Compound, Symmetry, System, Method, Remark, Result
RuAl, "Pm-3m, no. 221", Ga_Al, r2SCAN, -, "ΔV_rel, 216-site supercell 0.4 Å3; nearest defect atom–Ru distance 2.58 angstrom; net atomic charge of the Ga defect atom from Bader analysis 0.45 e"
6-atom Ti cluster on the bare α-Al2O3(0001) surface, -, "lowest-energy structure found, unreacted with the surface", rev-vdW-DF2, the same calculation in r2SCAN+rVV10 missed its lab check, "average adatom–adatom binding energy per atom of the cluster, isolated-adatom reference (positive = attractive) 0.96 eV; detachment energy of one atom to an isolated adatom 1.51 eV; formation energy per atom with respect to bulk metal 0.94 eV; binding energy per atom relative to free atoms (positive = bound) 4.45 eV; reaction energy for dissociation into adsorbed fragments of 4 and 2 atoms 1.55 eV; reaction energy for dissociation into adsorbed fragments of 3 and 3 atoms 1.50 eV"
gas-phase reaction tmeda → CH3N(CH3)CHCH2 + HN(CH3)2, -, tmeda: tetramethylethylenediamine, PBE0-D3(BJ), not checked against measurements, "ΔH_298K of reaction 54.0 kJ/mol; molar reaction entropy at 298 K, 1 bar 198 J/(mol K)"
β-Ga2O3, -, "Se_O, 1×10²⁰ cm⁻³ neutral defects on three-coordinate oxygen sites bonded to two octahedral gallium atoms", PBEsol (partly with r2SCAN force constants) + T-matrix and Boltzmann transport, the same calculation in r2SCAN missed its lab check, defect contribution to the mean phonon scattering rate at 1.5 THz 1.3 ns⁻¹; defect contribution to the mean phonon scattering rate at 2 THz 6.3 ns⁻¹; defect contribution to the mean phonon scattering rate at 3 THz 55 ns⁻¹; defect contribution to the mean phonon scattering rate at 4 THz 90 ns⁻¹; defect contribution to the mean phonon scattering rate at 6 THz 75 ns⁻¹
α-As2Te3, "C2/m, no. 12", "H_Te, 4i lattice site, nearest-neighbour shell of 3 As atoms, mean separation 2.80 Å", r2SCAN+rVV10 with HSE06 band edges, a lower state may be missing; this method missed its lab check on levels, 0–0 transition energy for hole capture starting from charge state -1 0.54 eV; reorganisation energy λ for hole capture by a centre of charge -1 0.17 eV; average phonon energy ⟨ħω⟩ for hole trapping at a defect of charge -1 21 meV; classical barrier for nonradiative hole capture in charge state -1 0.20 eV; PL band width W(300 K) for hole capture by the -1 state 0.23 eV
ordered Hf0.5Zr0.5O2, "Pc, no. 7", "Ga_Hf, polar orthorhombic phase, Hf and Zr in alternate (001) planes, charge -2, spin 1/2, about C1 symmetry, nucleus: O with 2 Zr at 2.06 to 2.16 Å and 1 Hf at 2.09 Å, 2.67 Å from the atom with the most spin", PBEsol on HSE06 geometries, "this charge is never the stable one; the sign means little, as η is near 1", ¹⁷O quadrupole coupling constant -1.29 MHz
YAl3N4, "Cm, no. 8", "O_N, chemically ordered alloy, host site 2a with 2 Al/2 Y coordination, d_avg = 1.99 Å", DD-RSH-CAM, -, dNN(O–Al) at q = +1 1.86 angstrom; displacement of O from the lattice site in charge state +1 0.10 angstrom; dNN(O–Al) at q = -1 1.72 angstrom; displacement of O from the lattice site in charge state -1 1.47 angstrom
gas-phase reaction In(NEtMe)3 → In(NEtMe)2 + NEtMe, -, -, a collision-limit estimate on PBE0-D3(BJ), not checked against measurements, upper bound on log10(k∞/s⁻¹) at 200 °C -2.5; upper bound on log10(k∞/s⁻¹) at 300 °C 1.5; upper bound on log10(k∞/s⁻¹) at 400 °C 4.3
bond cleavage in SiClN(CH3)2* to yield N(CH3)2* and SiCl* on the Si-terminated TiSi(210) slab (bulk cell with b < c < a), -, -, harmonic transition-state theory on rev-vdW-DF2, this method missed its lab check on barriers; the saddle has no imaginary mode on a rigid slab, "decadic logarithm of the forward rate coefficient in s⁻¹ at 200 °C 3.2; decadic logarithm of the forward rate coefficient in s⁻¹ at 300 °C 5.1; decadic logarithm of the forward rate coefficient in s⁻¹ at 400 °C 6.4; log10 kb (s⁻¹ per site, unit coverages) at 300 °C 9.3"
NiSi2, "Fm-3m, no. 225", "randomly located silicon vacancy defects (V_Si), defect-to-lattice-site ratio 12.1:100, corresponding to 18% of the silicon positions", LDA on PBEsol geometries, not fully relaxed, N(EF) 0.31 states/(eV atom)
reduced-density amorphous InGaZnO4 (ρ = 5.53 g cm⁻³), -, "O atom (neighbours Ga at 1.82 Å (which has 4 O), Ga at 1.83 Å (4 O), In at 2.10 Å (5 O)), defect-free, melt-quenched sample 8", HSE06 ΔSCF on r2SCAN geometries, not checked against measurements; a learned potential made the glass, O 1s core-level shift (CLS) from the mean O binding energy in the pristine film 0.35 eV
clean m-ZrO2(-111), -, "O atom (bonded to C; one of 3 alike) of intact adsorbed Mo(CO)6, adsorption density 0.75 nm⁻²", HSE06 ΔSCF on r2SCAN+rVV10 geometries, not checked against measurements, core-level O 1s binding-energy shift (relative to O bonded to C in gaseous hexacarbonylmolybdenum) -1.54 eV